Computed values

- Ba4SbTe2Br (I4/mmm): r²SCAN+rVV10 G 17 GPa, Young's modulus of elasticity 43 GPa